Calculated properties

Q: What does DFT-r2SCAN give for NbCoAl₂ (P4/mmm, #123)?
A: The quadrupole coupling size (Co) is 28.7 MHz, the highest NQR line (Co) is 6.15 MHz, the field gradient Vzz (Al) is -0.94 ×10²¹ V/m², the field gradient's asymmetry (Al) is 0.00, the quadrupole coupling size (Al) is 3.34 MHz and the highest NQR line (Al) is 1.00 MHz.

Task: estimate the DFT-r2SCAN result for LaCu4Zn2 (I4/mmm).
Answer: quadrupole coupling size (Cu) 14.7 MHz, highest NQR line (Cu) 7.72 MHz, field gradient Vzz (Zn) 0.81 ×10²¹ V/m², field gradient's asymmetry (Zn) 0.00, quadrupole coupling size (Zn) 2.40 MHz and highest NQR line (Zn) 0.720 MHz

Task: estimate the DFT-r2SCAN result for CaTaRu₂ (P4/mmm, #123).
Answer: quadrupole coupling size (Ta) 434 MHz, highest NQR line (Ta) 92.9 MHz, field gradient Vzz (Ru) 2.69 ×10²¹ V/m², field gradient's asymmetry (Ru) 0.00, quadrupole coupling size (Ru) 29.9 MHz and highest NQR line (Ru) 8.98 MHz

Q: What does DFT-r2SCAN give for Ti₁₀In₃Sb₃ (P6̄2m, #189)?
A: The quadrupole coupling size (Sb) is 142 MHz and the highest NQR line (Sb) is 38.5 MHz.